orthorhombic TiZrMgO5 (Amm2) was studied in DFT (PBEsol), where its bulk modulus equals 159 GPa. Within GFN1-xTB (tight binding), monoclinic Ga4Al2P2As3Sb (Cm) is found to have a bulk modulus of 63 GPa. Within DFT (PBEsol), orthorhombic SnWTe4 (Imma) is found to have a bulk modulus of 22 GPa. W3S4Se2 (Cm) was studied in PET-OMAD-S+D3(BJ) (machine-learned potential), where its bulk modulus equals 76 GPa. Li2Ga2SiGe (P-4m2) was studied in PET-OMat-S (machine-learned potential), where its bulk modulus equals 61 GPa. In the lab, InSe (Fm-3m) shows a bulk modulus of 51.2 GPa (rock-salt, high-pressure phase, equation of state extrapolated to zero pressure, powder XRD). rock-salt InSe was studied in DFT (r2SCAN), where its bulk modulus equals 58 GPa. Within SevenNet-l3i5 (machine-learned potential), rhombohedral ScLuY2O6 (R3) is found to have a bulk modulus of 120 GPa. Within DFT (PBEsol), MgCd2ZnS4 (P3m1) is found to have a bulk modulus of 63 GPa. ScAlN2 (Pmn21) was studied in MACE-MPA-0+D3(BJ) (machine-learned potential), where its bulk modulus equals 157 GPa. Within DFT (PBE), Na4Br3F (Pm-3m) is found to have a bulk modulus of 22 GPa. orthorhombic In2Al2Sb3N (Cmm2) was studied in MACE-MPA-0 (machine-learned potential), where its bulk modulus equals 54 GPa. monoclinic ordered Ga0.8Al0.2P0.4As0.6 (Cm) was studied in PET-OMAD-S (machine-learned potential), where its bulk modulus equals 71 GPa.